## C$_{11}$H$_{14}$O$_{2}$S [P2$_{1}$]
DFT-HSE06 results
calculated band gap: 5.0 eV

## Sr$_{3}$CaMn$_{2}$FeO$_{10}$ [I4mm]
DFT-HSE06 results
calculated band gap: 0.0 eV

## LiAcPd2Ge [I-4m2, no. 119]
DFT-HSE06 results
calculated band gap: 0.0 eV

## Cu$_{5}$PSe$_{4}$Cl$_{2}$ [Amm2]
DFT-r2SCAN results
calculated band gap: 0.9 eV